Simulation summary

compound  symmetry  system  method  remark  result
amorphous SiO$_2$ after drying, with 1.4 free OH/nm² and exposed, strained Si centers  -  surface O atom (bonded to Si, and to Mg of the adsorbate; 0.8 Å below the adsorbate-free surface's top heavy atom) beside reacted MgCp2 (split into C5H5Mg (on O) and C5H5 (on Si)), surface concentration Γ = 0.69 nm⁻²  r²SCAN ΔSCF on r²SCAN+rVV10 geometries  its lab check passed, but had no case like this; one small patch, and a learned potential made the glass; the surface is metastable, as it has a lower form; other products may be lower  core-level O 1s binding energy (from the vacuum level of the adsorbate-free surface, calibrated to one measured line) 536.22 eV; core-level O 1s binding-energy shift (relative to the substrate's own line) -1.95 eV; initial-state part of the O 1s shift (relative to the substrate's own line) -1.67 eV; final-state (screening) part of the O 1s shift (relative to the substrate's own line) -0.28 eV
monoclinic Ga$_2$O$_3$  -  point defect $\mathrm{Cr_{Ga}}$, neutral defect on the octahedrally coordinated Ga site, 3 unpaired spins  DFT (r2SCAN)  -  displacement of Cr from the lattice site 0.05 Å
hafnon (HfSiO$_4$)  -  point defect $\mathrm{Cl_{i}}$  DD-RSH-CAM  a lower state may be missing; an unsure finite-size correction; the carriers may be the host's own; a charge may not be stable; this method missed its lab check  transition level above valence band (+5/+4) 0.98 eV; transition level below conduction band (+5/+4) 7.88 eV
a-HfO$_2$ with an OH site density of 6.7 sites/nm²  -  reaction [C5H7O2]* + Hf(OtBu)4 → OtBu* + [C5H7O2]Hf(OtBu)3* (Hf(OtBu)4 = tetrakis(tert-butoxo)hafnium) at a full inhibitor layer of acetylacetone (enol) (bound by Hacac + OH* → C5H7O2* + H2O; 3.3 per nm²), less one molecule per cell,, lateral cell area: 1.19 nm²  rev-vdW-DF2//r²SCAN+rVV10  not checked against measurements; one patch of a glass that a learned potential made  reaction energy (from the separated reactants to the adsorbed products) 0.28 eV
amorphous InGaZnO$_4$ generated with a cooling rate of 270 K/ps  -  Ga atom (bonded to 4 O at 1.81 to 1.88 Å), sample 6, generated by quenching, no defect introduced  LAK on r²SCAN geometries  such values missed their lab check; a learned potential made the glass  quadrupole coupling C_Q of ⁷¹Ga 14.3 MHz
gas-phase reaction SiH2Br2 → SiH2Br + Br  -  -  PBE0-D3(BJ)  -  bond dissociation enthalpy at 298 K 375.6 kJ/mol; reaction entropy at 298 K and 1 bar 139 J/(mol K)
amorphous Ga-Zn oxide (Ga:Zn = 1:1)  -  O atom (bonded to 2 Ga and 1 Zn; 2.74 Å from the defect) at an O vacancy (charge 0; the missing O was bonded to 2 Ga and 2 Zn; nearest metals Zn at 1.7 Å, Ga at 1.8 Å, Ga at 1.8 Å, Zn at 2.6 Å and Zn at 3.1 Å)  DFT (r2SCAN)  such values missed their lab check; a learned potential made the glass; the sign means little, as η is near 1  quadrupole coupling C_Q of ¹⁷O -4.31 MHz; field-gradient asymmetry η 0.94
Si(100)-2×1 with the dangling bond of every dimer atom saturated by one F  -  etch step (*O)(*Si)(*SiF)SiF + HF(g) → (*O)(*SiF)SiF2 + *SiH (HF breaking the Si-Si back bond; O inserted in one of its back bonds), periodic slab with a lateral area of 1.18 nm²  r²SCAN+rVV10  not checked against measurements  adsorption energy before reaction (negative if bound) -0.47 eV; reaction energy (from the separated reactants to the product) -1.49 eV
1.3×10²¹ cm⁻³ N-doped SiC (polytype 4H, P63mc, Si-site dopant fraction 2.78%)  -  r2SCAN cell dimensions of the dopant-free crystal, periodic neutral dopants, k site 4-fold coordinated by C, local point group m, spin-orbit effects excluded  LAK on r²SCAN geometries  not checked against measurements; another form is close in energy, and other methods may prefer it; the valence band edge is ill-defined  calculated mean energy of the majority-spin impurity band in the gap (above the valence band edge) 1.05 eV; calculated bottom of the majority-spin impurity band in the gap (above the valence band edge) 0.76 eV; calculated top of the majority-spin impurity band in the gap (above the valence band edge) 1.25 eV; filling of the majority-spin impurity band in the gap 100 %; share on N of the majority-spin impurity band in the gap 35 %; share on N's neighbors of the majority-spin impurity band in the gap 33 %
Cu$_3$Al  Pmmn  point defect $\mathrm{V_{Cu}}$, a < b setting  RPBE  the same calculation in r2SCAN missed its lab check on diffusion in compounds  activation energy of diffusion, formation plus migration (along c, stoichiometric crystal at 300 °C) 1.62 eV
decomposition of surface-bound CHOH to surface-bound COH and hydrogen adatom on Rh(111)  -  -  harmonic transition-state theory on optB88-vdW//rev-vdW-DF2  the same calculation in rev-vdW-DF2 missed its lab check on barriers  log10 of the forward rate constant in s⁻¹ (200 °C) 12.2; log10 of the forward rate constant in s⁻¹ (300 °C) 12.3; log10 of the forward rate constant in s⁻¹ (400 °C) 12.3; log10 of the backward rate constant in s⁻¹ (300 °C, per site at unit coverages) 4.3
a-Al$_2$O$_3$ with an OH site density of 7.2 sites/nm²  -  reaction HCOOH → O2CH* + H* (by O-H scission), lateral cell area: 1.11 nm²  optB88-vdW//r²SCAN+rVV10  r2SCAN+rVV10 missed its lab check on barriers; includes a surface proton's move; one patch of a glass that a learned potential made; the slab has a lower form  activation barrier (from the adsorbed state) 0.21 eV
SiH$_4$ adsorbed on the Mo(110) surface precovered with 2.9 × 10^14 (CH$_3$)$_3$CN/cm²  -  simulation cell of 1.75 nm² in the surface plane  RPBE//rev-vdW-DF2  the same calculation in rev-vdW-DF2 missed its lab check on clean surfaces; it may split as it lands  adsorption energy (negative if bound) -1.16 eV
clean ruthenium (0001) surface  -  reaction Ru(tmm)(CO)3 → Ru(tmm)(CO)2* + CO* (Ru(tmm)(CO)3 = tricarbonyl(trimethylenemethane)ruthenium) at a full inhibitor layer of 3-hexyne (bound by hexyne → C6H9* + ½ H2; 3.2 per nm²), less one molecule per cell,, 1.57 nm² surface unit cell, gas-phase pressure of 10 Pa  transition-state theory on optB88-vdW//r²SCAN+rVV10  not checked against measurements; from a constrained structure, not a true saddle; the inhibitors move aside, over an unknown barrier; the top may be a constrained point on the way into the layer; with estimated vibrations  log10 of the net rate per site in s⁻¹, ignoring competing reactions (150 °C) -11.9; log10 of the net rate per site in s⁻¹, ignoring competing reactions (250 °C) -9.8; log10 of the net rate per site in s⁻¹, ignoring competing reactions (350 °C) -8.3
clean Si-terminated MoSi$_2$(112) surface (C11b)  -  (Si) subsurface layer 0.67 Å below the top layer as cut, p(1×1) cell  DFT (r2SCAN)  -  relaxation of the top interlayer spacing (negative if it contracts) -36.3 %
gaseous Ir(O)H  -  name: hydridooxoiridium  binary-encounter-Bethe (BEB) theory on Hartree-Fock orbitals with an ωB97M-V threshold  not checked against measurements; Hartree-Fock's electronic state may differ from DFT's  total electron-impact ionization cross section at 70 eV 7.32 Å²; total electron-impact ionization cross section at 100 eV 7.26 Å²; total electron-impact ionization cross section at 200 eV 6.01 Å²; total electron-impact ionization cross section at 500 eV 3.67 Å²; total electron-impact ionization cross section at 1000 eV 2.26 Å²
dangling bond on an N atom bonded to two Si, near the Si$_3$N$_4$–Si(001) interface  -  3.3 Å into the amorphous Si3N4 from interface 1, total charge 0, reaction: N• + H2 → N-H + H  r²SCAN + harmonic transition-state theory  one path at one site in one model; an end point may not be fully relaxed; more than one step, with one saddle converged; only H's modes are counted; no tunnelling; not checked against measurements  kinetic isotope effect on the reverse rate, hydrogen over deuterium (at 125 °C) 2.7; kinetic isotope effect on the reverse rate, hydrogen over deuterium (at 400 °C) 2.0
2H-WS$_2$ (P63/mmc) containing 2.3×10²¹ cm⁻³ substitutional Cl_S defects (6.25% of S sites)  -  non-SOC calculation, bulk layered phase, ordered array of charge-neutral dopants, undoped lattice constants from r2SCAN+rVV10  LAK on r²SCAN+rVV10 geometries  not checked against measurements; dopant states pin the Fermi level, so the carrier count is an estimate  Fermi level above the conduction band edge (undoped host with as many electrons in rigid bands) 0.240 eV; density of states at the Fermi level (undoped host with as many electrons in rigid bands) 1.5e+22 per eV per cm³
amorphous 4:2:3 indium-gallium-zinc oxide  -  O atom (bonded to 2 Ga and 1 Zn; 2.69 Å from the defect) at interstitial H (charge -1; as H on metal; nearest metals In at 1.8 Å, Ga at 2.3 Å, Ga at 2.7 Å, Zn at 2.8 Å and Zn at 3.0 Å)  HSE06 on r²SCAN geometries  such values missed their lab check; a learned potential made the glass; usually not the lowest form at this charge  quadrupole coupling C_Q of ¹⁷O 5.72 MHz
Mn segregated at the fcc Cu Σ5 (310)[001] symmetric tilt GB  -  substitutional at Cu site, 2.47 solute atoms/nm²  PBEsol + Landauer transport  the same calculation in r2SCAN missed its lab check on pure metals' clean boundaries; the functionals differ widely on the added resistance; what a magnetic solute adds depends strongly on the functional; may not be converged  specific resistance added to the clean boundary's 0.062 fΩ m²; specific resistance 0.213 fΩ m²; mean electron reflection probability 19.7 %; Landauer conductance per area 0.9209 ×10¹⁵ S/m²
step from cyclo[CCCHCHCHCH]* and O* (initial state) to cyclo[CCCCHCHCH]* and OH* (final state) on the Ir(111) facet  -  -  rev-vdW-DF2  this method missed its lab check  activation barrier from the separately adsorbed reactants 1.62 eV
tetragonal P4mm PbTiO$_3$(001) ferroelectric capacitor with V(001) electrodes under short-circuit boundary conditions  -  17 cation planes thick, ending in PbO, bcc V strained to fit the film, abrupt single-domain model, planes counted from the interface that the polarization points away from  r²SCAN+rVV10  not checked against measurements; the electrode is strained by up to 7.9%  density of states at the Fermi level in cation plane 1 0.072 per eV per cation; density of states at the Fermi level in cation plane 2 0.18 per eV per cation; density of states at the Fermi level in cation plane 3 0.0047 per eV per cation; density of states at the Fermi level in cation plane 4 0.049 per eV per cation; density of states at the Fermi level in cation plane 5 0.00076 per eV per cation; density of states at the Fermi level in cation plane 6 0.035 per eV per cation
calcium–cesium neutral-atom pair in isolation  -  in the lowest electronic state located  scalar-relativistic r²SCAN  -  energy of the next electron configuration found above the lowest (2.2 Å apart) 0.51 eV; energy of the next electron configuration found above the lowest (2.4 Å apart) 0.48 eV; energy of the next electron configuration found above the lowest (2.6 Å apart) 0.42 eV; energy of the next electron configuration found above the lowest (2.8 Å apart) 0.46 eV; energy of the next electron configuration found above the lowest (3 Å apart) 0.52 eV; energy of the next electron configuration found above the lowest (3.25 Å apart) 0.41 eV
W  Im-3m  point defect $\mathrm{Cl_{i}}$  DFT (r2SCAN)  not checked against measurements; may not be converged with the cell's size  formation energy relative to that of Cl's most stable site 3.75 eV
D513 Ni2Al3(11-20) with one adsorbed N atom per cell  -  135 Å² surface cell  LAK + Boltzmann transport  the same calculation in r2SCAN missed its lab check on pure metals  diffuseness 1 - p of electron scattering (share of drift momentum lost, 0 if specular) 0.421; added resistivity times thickness per surface of a thick film (averaged over current directions) 13.29 μΩ cm nm; added resistivity times thickness per surface of a thick film (current along [0001]) 15.56 μΩ cm nm; added resistivity times thickness per surface of a thick film (current along [1-100]) 11.02 μΩ cm nm; diffuse-scattering cross-section per defect 47.5 Å²; rise in resistivity times thickness over the clean surface's, scaled to one defect per nm² 15.00 μΩ cm nm
the gas-phase ligand exchange Al(C2H5)3 + Al(CH3)3 → Al(C2H5)2(CH3) + Al(C2H5)(CH3)2  -  -  r²SCAN-D4//ωB97X-D3(BJ)  not checked against measurements  reaction enthalpy at 298 K -0.4 kJ/mol
β-Si$_3$N$_4$(0001) with 6.0 OH/nm² and 6.0 NH/nm²  -  reaction OH* + EtOH → OEt* + H2O (EtOH = ethanol), lateral cell area: 1.50 nm²  rev-vdW-DF2//r²SCAN+rVV10  r2SCAN+rVV10 missed its lab check on barriers; the slab has a lower form  activation barrier (from the adsorbed state) 2.10 eV; transition-state energy (relative to the separated reactants) 1.37 eV
clean TiN(100)  -  reaction phenol → C6H5O* + H* (by C-H scission, with the H going to the surface's N), 1.16 nm² surface unit cell, gas-phase pressure of 10 Pa  transition-state theory on rev-vdW-DF2//r²SCAN+rVV10  this method missed its lab check on sticking probabilities; with estimated vibrations  log10 of the rate constant of the reaction from the adsorbed state in s⁻¹ (250 °C) 1.1
GaN  P6$_3$mc  γ-line for a rigid shift of 1/3[-12-10] on the (10-10) plane, cut between planes with d = 1.84 Å, electron carrier density 10×10²⁰ cm⁻³  LDA on r²SCAN geometries  not checked against measurements  unstable stacking fault energy (relaxed only along the normal) 2426 mJ/m²
gaseous ReO(OH)⁻  -  doublet, anion of: hydroxooxorhenium  PBE0-D3(BJ)//ωB97X-D3(BJ)  -  electronic energy of the quartet relative to the doublet 0.48 eV
NH$_3$ adsorbed on GaAs(100)-(2×2), ending in As dimers with one H each  -  coverage 0.78 × 10¹⁴ cm⁻², molecular state  rev-vdW-DF2//r²SCAN+rVV10  not checked against measurements  adsorption energy (negative if bound) -0.28 eV
a-InGaO (In:Ga = 1:2)  -  O atom (bonded to 1 In and 3 Ga; to 1 In and 2 Ga without the defect; 3.09 Å from the defect) at an O vacancy (charge 0; the missing O was bonded to 2 In and 2 Ga; nearest metals Ga at 1.8 Å, In at 1.8 Å, Ga at 2.2 Å, In at 2.8 Å and Ga at 3.5 Å)  HSE06 on r²SCAN geometries  such values missed their lab check; a learned potential made the glass; includes a lasting rearrangement of the glass; the sign means little, as η is near 1  quadrupole coupling C_Q of ¹⁷O 2.81 MHz